Computed values

According to r2SCAN meta-GGA, the neutral silicon vacancy (site 1 of 2) in orthorhombic TaSi3C4 (No. 38) (32-atom supercell) (remark: doubtful: the average over energy may be far from the value at the Fermi level itself, and can even change the other way) has an electronic density of states near the Fermi level (within about 0.4 eV) of 0.080 states/eV per atom.